Calculations on a N–Sr defect pair (NO–SrHf) in baddeleyite-type HfO2 (charge +2, spin 1/2, on the O site with 3 Hf at a mean 2.08 Å, about C1 symmetry, nucleus: O with 4 Hf at 2.09 to 2.28 Å, 2.43 Å from the atom with the most spin) with hybrid DFT (HSE06) yield a ¹⁷O principal hyperfine coupling constant (smallest in magnitude) of -8.21 MHz, a principal component of A(¹⁷O) with the second-largest magnitude of -8.23 MHz, a ¹⁷O HFC principal value A_ii (greatest in magnitude) of -18.2 MHz and a core-polarization contribution to the ¹⁷O isotropic hyperfine coupling constant of 2.31 MHz.

Calculations on a F–F defect pair (FO–FO) in hafnon (HfSiO4) (charge +1, spin 1/2, about C2 symmetry, nucleus: O with 1 Si at 1.63 Å and 2 Hf at 2.13 to 2.31 Å, 3.22 Å from the atom with the most spin, mean of 2 alike) with hybrid DFT (HSE06) (remark: this charge is never the stable one) yield a ¹⁷O principal hyperfine coupling constant (smallest in magnitude) of -4.10 MHz, a principal component of A(¹⁷O) with the second-largest magnitude of -4.15 MHz, a ¹⁷O HFC principal value A_ii (greatest in magnitude) of -7.92 MHz and a core-polarization contribution to the ¹⁷O isotropic hyperfine coupling constant of 0.72 MHz.

Calculations on Zr-site Ga (GaZr) in monoclinic ZrO2 [P21/c] (charge +2, spin 3/2, about C1 symmetry, nucleus: O with 1 Ga at 2.17 Å and 2 Zr at 2.29 to 2.36 Å, with the most spin) with hybrid DFT (HSE06) (remark: a lower, rearranged state exists) yield a ¹⁷O principal hyperfine coupling constant (smallest in magnitude) of 22.7 MHz, a principal component of A(¹⁷O) with the second-largest magnitude of 27.7 MHz, a ¹⁷O HFC principal value A_ii (greatest in magnitude) of -103 MHz and a core-polarization contribution to the ¹⁷O isotropic hyperfine coupling constant of 39.3 MHz.